pair of neutral Sr and Tc atoms in vacuum, lowest electronic state found, relative to the separate atoms | scalar-relativistic Hartree-Fock (remark: not checked against measurements) | interatomic potential energy U(r) at r = 0.7 Å: 810.2 eV | interatomic potential energy U(r) at r = 0.8 Å: 506.1 eV | interatomic potential energy U(r) at r = 0.9 Å: 317.5 eV | interatomic potential energy U(r) at r = 1 Å: 200.1 eV | interatomic potential energy U(r) at r = 1.1 Å: 128.2 eV | interatomic potential energy U(r) at r = 1.2 Å: 83.37 eV